Computed values

- PbSnSTe (space group No. 160): DFT (PBE) a-axis lattice constant 4.388 Å, lattice parameter c 21.64 Å
- WMoSe3Te (space group P3m1), neutral W vacancy, 24-atom cell, from the pure elements: PET-MAD-S 1.6+D3(BJ) (machine-learned potential) E_form 2.56 eV
- PbSn3O4 (space group No. 107): PBE+D3(BJ) K0 40 GPa
- NiPdCoMn (space group No. 25): AM05 volume 12.1 Å³ per atom
- CuAu, (110)-oriented film, ≈10 Å thick, Au → Ti substitution at the outermost Au sites: DFT (PBEsol) mean distance to the closest neighbouring atom 2.606 Å, distance from a substituted site to the nearest host atom in the film 2.627 Å
- La, (0001)-oriented film, ≈9 Å thick, La → Sm substitution at the outermost La sites: DFT (PBE) density of states within about 0.2 eV of the Fermi energy 5.481 states/eV per atom, near-EF spin polarization 75.00 %, maximum atom-resolved spin moment 5.738 μB
- B6PN5 (space group No. 157): DFT (LDA) (remark: doubtful: it includes the strain energy of another functional's geometry) formation enthalpy -1.11 eV atom⁻¹
- Cu2CaSrO4 (space group No. 139): DFT (PBE) a-axis lattice constant 5.547 Å, lattice parameter c 6.721 Å
- TiSiC2 (space group No. 156): revPBE average electron effective mass 0.69 mₑ
- SnGeO4(001) slab (space group No. 88), slab thickness = 8.0 Å: CHGNet 0.3.0 (machine-learned potential) surface formation energy 0.34 J m-2
- Pt4Pd2Ge3(010) slab (space group No. 38), slab thickness = 5.8 Å: DFT (LDA) mean distance to the closest neighbouring atom 2.470 Å, distance between the top and bottom atomic planes of the slab 4.078 Å, separation of the closest pair of atoms 2.461 Å
- TiMoN2 (space group P63/mmc), W substituting for Mo, 1 in 8: r2SCAN+SOC (remark: doubtful: it includes the strain energy of another functional's geometry) substitution energy 0.33 eV